Calculated properties

When the AlPSb (43.75% Sb)/ZnCdSe (18.75% Zn) interface, coherently strained to (110)-oriented InP is calculated with HSE06+SOC (remark: this method failed a lab check: barrier for electrons), the electron barrier from the first layer into the second is -0.727 eV.
When IrSi/a-Al2O3 is calculated with r²SCAN (remark: a learned potential made the glass; this method failed a lab check: effective work function on HfO₂), the effective work function is 4.390 eV.
When crystalline ZrAlN2/a-HfO2, interfacial oxygen 4.5 nm⁻² is calculated with r²SCAN (remark: a learned potential made the glass), the work function of the parted electrode is 5.036 eV.
We ran r²SCAN on a V3Pd contact on diamond(111) and found that its interface energy is 3.17 J/m².
We ran r2SCAN+rVV10 on the orthorhombic CoB(110)/hexagonal In2Se3(10-10) interface (remark: this method failed a lab check: work of separation) and found that its work of separation is 1.70 J/m².
We ran r2SCAN with HSE06 band edges on a ScSi contact on CdS(10-10) (remark: this method failed a lab check: a barrier's change between two contacts on one III–V crystal; this method failed a lab check: a barrier's change between two nitrides or other such compounds on Si or Ge) and found that its electron barrier is -0.15 eV and its hole barrier is 2.31 eV.
When the trigonal La2O3(01-11) (distorted by relaxation)/cubic FeCo(110) interface is calculated with r2SCAN+rVV10 (remark: this method missed its lab check), the electronic permittivity of the film along the normal is 4.50.
We ran r²SCAN on S substituting for Si at the CoSi2(110)/Si(110) interface (sheet concentration of 0.8×10¹⁴ atoms/cm²) (remark: an idealized interface; this method failed its lab check) and found that its shift of the electron barrier (doped less clean) is 0.00 eV.
We ran r²SCAN on crystalline Zr3Tl/a-ZrO2 (remark: a learned potential made the glass; this method failed its lab check) and found that its effective work function is 3.537 eV.
We ran HSE06 on P-4m2 AlGaAs2(112) [zincblende (110)] on P-4m2 Si3Ge(112) [diamond structure (110)] (remark: not checked against measurements) and found that its valence offset (film less substrate) is -0.41 eV and its conduction offset (film less substrate) is 0.51 eV.
When a bilayer with WSe2 on top of In2Se3-oct is calculated with r2SCAN+rVV10 with HSE06 band edges (remark: unreliable, as it has next to no gap; this method failed a lab check: barrier for holes), the hole barrier from the lower sheet into the upper is -1.431 eV.
We ran r²SCAN on selenium replacing germanium or silicon at the interface of Ti5Si3(0001) on Si0.5Ge0.5(111) (sheet concentration of 1.88×10¹⁴ atoms/cm²) (remark: another sort of site lies lower; a lone dopant may differ; an idealized interface; this method failed its lab check) and found that its shift of the electron barrier (doped less clean) is -0.02 eV.
We ran r2SCAN+rVV10 with HSE06 band edges on I4/mmm TiAl3(112) on Ia-3 Y2O3(110) (remark: this method failed a lab check: a barrier's change between two metals on one substrate) and found that its electron barrier is 1.81 eV and its hole barrier is 3.87 eV.
We ran r2SCAN+rVV10 on P4mm BaTiO3(100) on Fd-3m Co3O4(100) and found that its work of separation is 2.37 J/m² and its shortest distance across is 1.78 Å.
We ran r2SCAN+rVV10 on F-43m GaSb(100) on Cmce P(010) and found that its work of separation is 0.39 J/m², its shortest distance across is 2.74 Å and its interface dipole is 0.04 eV.
When crystalline Ru3W/a-Al2O3, interfacial oxygen 2 nm⁻² is calculated with r²SCAN (remark: a learned potential made the glass), the work function of the parted electrode is 5.269 eV and the unrelaxed work of separation is 1.797 J/m².
We ran HSE06 on scandium substitution for nickel at the NiSi(100)/Si(111) interface (sheet concentration of 1.3×10¹⁴ atoms/cm²) (remark: another sort of site lies lower; the contact is strongly strained; an idealized interface; the same calculation in r2SCAN failed its lab check) and found that its energy relative to the main interface site (in place of Si, in the second atomic layer of NiSi) is -0.77 eV, its energy relative to the main interface site (in place of Ni, in the fourth atomic layer of NiSi) is 0.00 eV and its energy relative to the main interface site (in place of Ni, in the interior of NiSi) is 1.28 eV.
We ran r2SCAN+rVV10 on the ε-Cu15Si4(100)/cubic HfRu(100) interface and found that its work of separation is 3.92 J/m², its shortest distance across is 2.35 Å and its contact potential is 0.71 eV.
When the SiGe (37.5% Ge)/Si interface, coherently strained to (001)-oriented Ge is calculated with HSE06+SOC, the electron barrier from the first layer into the second is -0.314 eV, the hole barrier from the first layer into the second is 0.180 eV, the calculated first layer's gap is 0.602 eV and the calculated second layer's gap is 0.469 eV.
We ran r2SCAN+rVV10 with HSE06 band edges on I4/mmm Tb2O2Te(103) on P-3m1 CaCd2P2(10-11) (remark: 4f levels left out) and found that its valence offset (film less substrate) is -0.18 eV and its conduction offset (film less substrate) is -0.04 eV.
When the Au/InP interface with Au(001) ∥ InP(001) is calculated with HSE06 (remark: an idealized interface; the same calculation in r2SCAN failed its lab check on Si and Ge), the electron barrier is 0.46 eV and the hole barrier is 0.89 eV.
When the tetragonal CuAl2(110)/fcc Al(111) interface is calculated with r2SCAN+rVV10, the work of separation is 2.03 J/m², the shortest distance across is 2.66 Å and the contact potential is 0.36 eV.
When a film of rhombohedral RbDyS2(10-14) on rhombohedral CaPtF6(01-12) is calculated with r2SCAN+rVV10 with HSE06 band edges (remark: 4f levels left out), the valence offset (film less substrate) is 2.86 eV and the conduction offset (film less substrate) is 1.35 eV.
We ran r2SCAN+rVV10 with HSE06 band edges on monolayer MoS2 supported on Pt3Sn(111) (remark: this method failed a lab check: a barrier's change between two contacts, against spectra) and found that its electron barrier is 0.658 eV and its hole barrier is 1.419 eV.
We ran r2SCAN+rVV10 on R-3c LaCuO3(10-14) on F-43m YNiSb(110) (remark: this method failed a lab check: work of separation) and found that its work of separation is 3.55 J/m².
When the cubic Si(111)/monoclinic Nb2O5(111) interface is calculated with r2SCAN+rVV10, the shortest distance across is 1.66 Å.
We ran r2SCAN with HSE06 band edges on a VIr contact on GaN(10-10) (remark: this method failed its lab check) and found that its electron barrier is 0.62 eV and its hole barrier is 2.54 eV.
We ran dielectric-dependent PBE0 on amorphous Si1O0.44N1.04 on GaSb (remark: a learned potential made the glass; this method failed its lab check) and found that its calculated insulator gap is 5.788 eV.
We ran r2SCAN+rVV10 with HSE06 band edges on the tetragonal FePt(001)/orthorhombic BaTiO3(100) interface (remark: this method failed a lab check: a barrier's change between two metals on one substrate) and found that its electron barrier is 0.84 eV and its hole barrier is 2.67 eV.
When the L12 NbRh3(110)/zinc-blende BeTe(110) interface is calculated with r2SCAN+rVV10, the shortest distance across is 2.15 Å and the interface dipole is -0.58 eV.
We ran r2SCAN with HSE06 band edges on a Lu5Si3 contact on Si(001), with Se segregated at the interface (remark: this method failed its lab check) and found that its electron barrier is 0.21 eV and its hole barrier is 0.91 eV.
When a NiAs contact on BeTe(110) is calculated with r2SCAN with HSE06 band edges (remark: this method failed a lab check: a barrier's change between two contacts on one III–V crystal; this method failed a lab check: a barrier's change between two nitrides or other such compounds on Si or Ge), the electron barrier is 1.58 eV and the hole barrier is 0.82 eV.